Computed values

Crystal & Space group & Case & Method & Remark & Result \\
\hline
a-InGaZnO (In:Ga:Zn = 10:1:1) & - & In atom (bonded to 6 O at 2.10 to 2.32 Å) (the higher in coupling of 2 such), quenched sample no. 2, free of defects & LAK on r2SCAN geometries & such values missed their lab check, which had only other elements; a learned potential made the glass & ¹¹⁵In quadrupolar coupling constant C_Q 135 MHz \\
m-ZrO2(-111) fluorinated to 18.0 F per nm² & - & reaction ZrBr4* → Zr vacancy + ZrBr4(g) at a top Zr atom (originally bonded to already come out onto the surface, 6.4 Å from its site, and has 6 F), 1.33 nm² supercell with the surface rebuilt & r2SCAN+rVV10 & not checked against measurements; a state may be metastable; includes a rearrangement of the surface; the surface has many rebuilt forms, and lower ones may exist; the surface is metastable, as it has a lower form & E_des(etch product) 2.08 eV \\
wurtzite GaN & P63mc & P on Ga's site & r2SCAN with HSE06 band edges & a further charge may be stable & highest stable charge state 2 e; lowest charge state that is stable 0.00 e \\
Ti2N & #136 & substitutional Ag on the Ti site (AgTi) & r2SCAN meta-GGA & - & local magnetic moment on Ag 0.0 Bohr magnetons; trace of the relaxation volume tensor 4.2 Å^3; nearest Ag–N separation 2.21 Å; nearest Ag–Ti separation 2.86 Å \\
amorphous In-Zn oxide (In:Zn = 1:1) & - & In atom (neighbours O at 2.15, 2.15, 2.20, 2.21, 2.28 and 2.32 Å; nearest metal Zn at 3.11 Å; 3.64 Å from the defect) at interstitial H (charge 0; as H on metal; nearest metals Zn at 1.7 Å, In at 2.1 Å, Zn at 2.4 Å, Zn at 2.9 Å and In at 3.0 Å) & HSE06 on r2SCAN geometries & a learned potential made the glass; the structure isn't a minimum in HSE06; this method's Ga and In couplings were 30 to 70% too small in two measured radicals; the isotropic part lacks core polarization; this form is never the stable one in HSE06 & Fermi contact term for ¹¹⁵In -30.0 MHz; principal value of A(¹¹⁵In) with the smallest magnitude -29.5 MHz; principal value of A(¹¹⁵In) with the second-largest magnitude -30.0 MHz; ¹¹⁵In hyperfine interaction along the principal axis of strongest coupling -30.4 MHz \\
a-InGaZnO (In:Ga:Zn = 2:1:2) & - & O atom (bonded to 1 In and 2 Zn; 3.13 Å from the defect) at interstitial H (charge +1; as a hydroxyl; nearest metals In at 2.5 Å, Zn at 2.7 Å, In at 2.8 Å, Ga at 2.9 Å and In at 3.1 Å) & r2SCAN meta-GGA & such values missed their lab check; a learned potential made the glass & ¹⁷O quadrupolar coupling constant C_Q 4.18 MHz; η (EFG) 0.48 \\
the gas-phase dissociation InCl2(OPh) → InCl2 + OPh & - & - & PBE0-D3(BJ)//ωB97X-D3(BJ) & not checked against measurements & bond strength (BDE, 0 K) 2.06 eV \\
reaction Ni(PF3)4* → Ni(PF3)3* + PF3* on Ni-terminated δ-Ni2Si(100) (axes b < a < c) & - & - & harmonic transition-state theory on r2SCAN+rVV10//rev-vdW-DF2 & the same calculation in rev-vdW-DF2 missed its lab check on barriers; the barrier may be too low, as DFT didn't follow the whole path; no saddle, as the path falls straight to the products; a reactant or product has no intact minimum & log10 of the forward rate constant in s⁻¹ at 200 °C 12.9; log10 of the forward rate constant in s⁻¹ at 300 °C 12.6; log10 of the forward rate constant in s⁻¹ at 400 °C 12.4; log₁₀ of the surface reaction probability per collision from the gas phase at 300 °C 0.0 \\
CNH* → NH* + C* on Si-terminated tetragonal WSi2(112) & - & - & rev-vdW-DF2 & the surface itself rearranges; the barrier may be too low, as DFT didn't follow the whole path & C-N separation at the saddle point for the dissociating bond 2.16 Å; magnitude of the imaginary frequency at the transition state in the rigid-slab approximation 199 cm-1; net charge on the adsorbate at the saddle point (Bader partitioning) -2.83 e; ZPE correction to the forward barrier -0.09 eV \\
monoclinic HfO2 & #14 & N interstitial defect (N(i)), spin magnetic moments of 0 and 1 μB in charge states +1 and 0, respectively, metastable in charge state +1 & HSE06 hybrid DFT & a lower electronic state was found; one vibration describes it poorly; from an extrapolated curve; such values missed their lab check & Huang–Rhys factor in charge state 0, starting from the geometry of charge state +1 150 \\
Ni2HfGa & Fm-3m & r2SCAN structure & LAK + Boltzmann transport with a constant mean free path & the same calculation in r2SCAN missed its lab check; the mean Hall coefficient's sign depends on the scattering that is assumed & normal Hall coefficient at 295 K (low field, negative for n-type conduction) -0.035 ×10⁻¹⁰ m³/C \\
free-standing brookite TiO2(001) slab with 6 cation layers & - & orientation given for a 9.2 × 5.4 × 5.1 Å bulk cell, each surface carrying 5 adsorbed H2O per 50 Å² & LDA on r2SCAN+rVV10 geometries & the same calculation in r2SCAN+rVV10 missed its lab check & specific surface energy (mean of both faces, relative to the crystal and free H2O at 0 K) -0.92 J/m2; average adsorption energy E_ads per H2O molecule, referenced to the clean slab (negative if favourable) -1.402 eV \\
fluorinated alpha-Al2O3(0001), 10.2 F/nm² & - & ligand transfer F* + AlCl(CH3)2 → Cl* + AlF(CH3)2, which hands Cl to a top Al atom (originally bonded to 2 O and 2 F), surface area of 1.37 nm² per cell & ωB97M-V//r2SCAN+rVV10 & not checked against measurements; the starting site has a lower form & reactant adsorption energy before reaction (negative means binding) -1.75 eV; energy of reaction between the separated reactants and the separated products -0.04 eV; E(adsorbed products) − E(separated reactants) -2.01 eV; energy of the desorbed gaseous product relative to its adsorbed state 1.97 eV \\
fluorinated ZnO(10-10) in the wurtzite structure, 11.9×10¹⁴ F/cm² & - & ligand transfer F* + GaCl3 → Cl* + GaFCl2, which hands Cl to a top Zn atom (originally bonded to 4 F and 1 O), surface area of 1.34 nm² per cell & r2SCAN+rVV10 & a surface atom is also pulled from its site; other bonds change too; the product has a lower form; the surface is metastable, as it has a lower form & d(Cl–Zn) of the new bond in the product 2.22 Å \\
the product complex of the gas-phase silylation TaF5 + SiHCl3 → Ta(SiCl3)F4 + HF & - & singlet & ωB97X-D3(BJ) & - & Ta–F distance (bond broken in the reaction) 2.28 Å; Mayer bond order for the tantalum–fluorine bond that undergoes cleavage in the reaction 0.30; H–Si distance (bond broken in the reaction) 2.65 Å; Mayer bond order for the hydrogen–silicon bond that undergoes cleavage in the reaction 0.00; Ta–Si distance (bond formed in the reaction) 2.69 Å; Mayer bond order (MBO) of the Ta–Si bond created during the reaction 0.81 \\
bare Co(0001) & - & Cl atom (bonded to 3 Co of the surface) of reacted ClF3 (split into Cl (on Co) and 3 × F (on Co)), coverage 1.19 per nm² & RPBE ΔSCF on r2SCAN+rVV10 geometries & its lab check passed, but had no case like this; other products may be lower & binding energy of the Cl 2p3/2 photoemission line (zero at the Fermi level, calibrated using one measured line) 198.62 eV \\